Q: What does binary-encounter-Bethe (BEB) theory on G0W0 levels//ωB97X-D3(BJ) give for gaseous Mo(vinyl)F5 (name: pentafluoro(vinyl)molybdenum) (remark: not checked against measurements)?
A: The 12 eV total electron ionisation (EI) cross-section is 0.0541 Å², the 15 eV total electron ionisation (EI) cross-section is 0.591 Å², the 20 eV total electron ionisation (EI) cross-section is 2.99 Å², the 30 eV total electron ionisation (EI) cross-section is 7.64 Å², the 50 eV total electron ionisation (EI) cross-section is 12.3 Å² and the 70 eV total electron ionisation (EI) cross-section is 14.1 Å².

Task: estimate the binary-encounter-Bethe (BEB) theory on Hartree-Fock orbitals with an ωB97M-V threshold result for gaseous V(NtBu)Cl3 (name: (tert-butylimido)trichlorovanadium) (remark: not checked against measurements; its ionization threshold is unsure).
Answer: 12 eV total electron ionisation (EI) cross-section 0.389 Å², 15 eV total electron ionisation (EI) cross-section 2.09 Å², 20 eV total electron ionisation (EI) cross-section 7.38 Å², 30 eV total electron ionisation (EI) cross-section 15.1 Å², 50 eV total electron ionisation (EI) cross-section 21.8 Å² and 70 eV total electron ionisation (EI) cross-section 23.3 Å²

Task: estimate the binary-encounter-Bethe (BEB) theory on G0W0 levels//ωB97X-D3(BJ) result for gaseous TiF4(AsH3) (name: (arsine)tetrafluorotitanium) (remark: not checked against measurements).
Answer: 12 eV total electron ionisation (EI) cross-section 0.0793 Å², 15 eV total electron ionisation (EI) cross-section 0.541 Å², 20 eV total electron ionisation (EI) cross-section 2.97 Å², 30 eV total electron ionisation (EI) cross-section 6.99 Å², 50 eV total electron ionisation (EI) cross-section 10.7 Å² and 70 eV total electron ionisation (EI) cross-section 12.1 Å²

Task: estimate the binary-encounter-Bethe (BEB) theory on G0W0 levels//ωB97X-D3(BJ) result for gaseous InCl3(CO) (name: carbonyltrichloroindium) (remark: not checked against measurements).
Answer: 12 eV total electron ionisation (EI) cross-section 0.0873 Å², 15 eV total electron ionisation (EI) cross-section 2.23 Å², 20 eV total electron ionisation (EI) cross-section 5.92 Å², 30 eV total electron ionisation (EI) cross-section 11.1 Å², 50 eV total electron ionisation (EI) cross-section 15.5 Å² and 70 eV total electron ionisation (EI) cross-section 16.5 Å²

Q: What does binary-encounter-Bethe (BEB) theory on G0W0 levels//ωB97X-D3(BJ) give for gaseous GaH3(SMe2) (name: (dimethyl sulfide)trihydridogallium) (remark: not checked against measurements)?
A: The 12 eV total electron ionisation (EI) cross-section is 0.824 Å², the 15 eV total electron ionisation (EI) cross-section is 2.44 Å², the 20 eV total electron ionisation (EI) cross-section is 5.79 Å², the 30 eV total electron ionisation (EI) cross-section is 10.4 Å², the 50 eV total electron ionisation (EI) cross-section is 14.0 Å² and the 70 eV total electron ionisation (EI) cross-section is 14.5 Å².

Q: What does binary-encounter-Bethe (BEB) theory on G0W0 levels//ωB97X-D3(BJ) give for gaseous CrO2H(NMe2) (name: (dimethylamido)hydridodioxochromium) (remark: not checked against measurements)?
A: The 12 eV total electron ionisation (EI) cross-section is 0.228 Å², the 15 eV total electron ionisation (EI) cross-section is 1.45 Å², the 20 eV total electron ionisation (EI) cross-section is 4.49 Å², the 30 eV total electron ionisation (EI) cross-section is 9.13 Å², the 50 eV total electron ionisation (EI) cross-section is 13.4 Å² and the 70 eV total electron ionisation (EI) cross-section is 14.7 Å².

Task: estimate the binary-encounter-Bethe (BEB) theory on G0W0 levels//ωB97X-D3(BJ) result for gaseous VOBr3 (name: tribromooxovanadium) (remark: not checked against measurements).
Answer: 12 eV total electron ionisation (EI) cross-section 0.431 Å², 15 eV total electron ionisation (EI) cross-section 3.03 Å², 20 eV total electron ionisation (EI) cross-section 7.31 Å², 30 eV total electron ionisation (EI) cross-section 12.5 Å², 50 eV total electron ionisation (EI) cross-section 16.3 Å² and 70 eV total electron ionisation (EI) cross-section 16.9 Å²

Q: What does binary-encounter-Bethe (BEB) theory on G0W0 levels//ωB97X-D3(BJ) give for gaseous Nb(O)Me3 (name: trimethyloxoniobium) (remark: not checked against measurements)?
A: The 12 eV total electron ionisation (EI) cross-section is 0.557 Å², the 15 eV total electron ionisation (EI) cross-section is 2.41 Å², the 20 eV total electron ionisation (EI) cross-section is 6.33 Å², the 30 eV total electron ionisation (EI) cross-section is 11.6 Å², the 50 eV total electron ionisation (EI) cross-section is 15.7 Å² and the 70 eV total electron ionisation (EI) cross-section is 16.6 Å².